First-principles data

HfSi5C4Ge2 in P3m1, #156 by PET-MAD-S 1.6 (machine-learned potential) -> min. optical phonon freq. at Γ (imag. as negative) 24.78 cm-1
Cr2Ti3 in R-3m, #166, in the Ti3Mo2 lattice by DFT-HSE06 -> min. optical phonon freq. at Γ (imag. as negative) -72.36 cm-1
Ca2ZrO4 in Pbam by rigid-ion Morse (force field) -> min. optical phonon freq. at Γ (imag. as negative) 93.93 cm-1
ZnCu2SiO4 in C2/m, #12 by SevenNet-l3i5 (machine-learned potential) -> min. optical phonon freq. at Γ (imag. as negative) 110.7 cm-1
Bi2CsF7 in Cmmm, #65 by DFT-PBEsol -> min. optical phonon freq. at Γ (imag. as negative) -31.28 cm-1, direction-averaged optical dielectric constant 2.926, directionally averaged long-wavelength refractive index 1.711
boron monoselenide in R-3m, #166 by r²SCAN+rVV10 -> min. optical phonon freq. at Γ (imag. as negative) 131.9 cm-1, average lattice thermal conductivity at room temperature 78.16 W/(m K), κL perpendicular to c at room temperature 115.1 W/(m K), c-axis lattice thermal conductivity at room temperature 4.298 W/(m K), mean phonon thermal conductivity κph at room temperature, excluding phonon-isotope scattering 162.4 W/(m K)
SnCo in P6_3/mmc, #194 by DFT-PBEsol -> min. optical phonon freq. at Γ (imag. as negative) 149.8 cm-1
RhYSe in F-43m, #216 by SevenNet-0 (machine-learned potential) -> min. optical phonon freq. at Γ (imag. as negative) 111.0 cm-1
W2Ba3N6 in I4/mmm, #139 by DFT-PBEsol -> min. optical phonon freq. at Γ (imag. as negative) 49.70 cm-1
Pt2SeS in Fmmm, #69, uniaxial strain ∥ [100]: -0.75% by rev-vdW-DF2 -> min. optical phonon freq. at Γ (imag. as negative) 62.10 cm-1
Co2Sc3Mg in P4/mmm, #123 by DFT-r2SCAN -> min. optical phonon freq. at Γ (imag. as negative) 101.3 cm-1
Mg3ZnSi2O8 in Cm, +2% uniaxial strain along [001] by DFT-HSE06 -> min. optical phonon freq. at Γ (imag. as negative) 80.73 cm-1